rhombohedral Ba$_{2}$ZnAl (No. 160) was studied in DFT-r2SCAN, where its mean atomic volume equals 41.1 Å^3/atom.